DFT-PBEsol predicts that Pt2GeSi (Pmc21, orthorhombic) has a N(E) within ~0.4 eV of EF of 0.262 states/eV per atom.
DFT-PBEsol predicts that Ge_B in calcite-type aluminum orthoborate (R-3c, rhombohedral) (site fraction 1/8) has a computed largest energy gap near the Fermi level of 3.246 eV and a computed occupied-unoccupied gap of 0.473 eV.
SevenNet-0 (machine-learned potential) predicts that the (010) surface of In3Ga2P3As2 (Imm2) (6.1 Å film) has a surface formation energy of 0.53 J/m².
DFT-PBEsol gives a (11-20)-oriented Zr2NC surface (R-3m, rhombohedral) (4.9 Å thick) a work function φ of 3.38 eV.
SevenNet-0 (machine-learned potential) gives a (11-20)-oriented AlNb2 surface (P63/mmc, hexagonal) (4.6 Å thick) a surface formation energy of 1.90 J/m².
PBEsol+D3 gives BaPbSn2O6 (Amm2, orthorhombic) a computed largest energy gap near the Fermi level of 1.034 eV and a computed occupied-unoccupied gap of 1.034 eV.
r2SCAN+rVV10 predicts that a sheet of BiSbTe3 (C2/m, monoclinic) (1L) has an IP of 5.28 eV.
PBE+D3(BJ) predicts that neutral Se_i in HfZrSe2Te2 (Pm, monoclinic) (24-site supercell) has a N(E) within ~0.4 eV of EF of 0.356 states/eV per atom.
DFT-PBEsol gives Sn_In (site 2 of 2) in In3GaP4 (Amm2, orthorhombic) (site fraction 1/12) (remark: doubtful) a ΔE_sub of 0.87 eV.
DFT-PBE predicts that the (010) surface of RuCo5Ni (Cm) (6.3 Å film) has a net magnetization of 1.40 μB per atom.
DFT-r2SCAN predicts that the (100) surface of FeNiB2 (Pmn21) (9.2 Å film) (remark: doubtful) has a work function φ of 5.13 eV.
r2SCAN+rVV10 predicts that diyttrium carbide electride has a N(E) within ~0.2 eV of EF of 0.774 states/eV per atom and an average electron speed at the Fermi level of 2.290 10⁵ m/s.
MACE-MPA-0 (machine-learned potential) predicts that CsYHgS3 (Cmcm, orthorhombic) has a Hill shear modulus of 16.13 GPa, a Young's modulus E in the Hill approximation of 40.32 GPa, a maximum phonon frequency at Γ (simulation cell) of 302.2 cm⁻¹, a Hill-averaged Poisson ratio of 0.250, a longitudinal acoustic velocity (polycrystalline average) of 3.184 km/s and a transverse acoustic velocity vT in polycrystalline form of 1.838 km/s.
rev-vdW-DF2 gives Sb3GaSeS3Te2 (Cm, monoclinic) an E_f of -0.28 eV per atom.
HSEsol gives a (11-20)-oriented GaAlAsSb surface (P3m1, trigonal) (8.4 Å thick) an IP of 5.45 eV.
DFT (LDA) gives a sheet of alpha-SnO (P4/nmm) (3 layers) a cleavage energy of 0.50 J/m².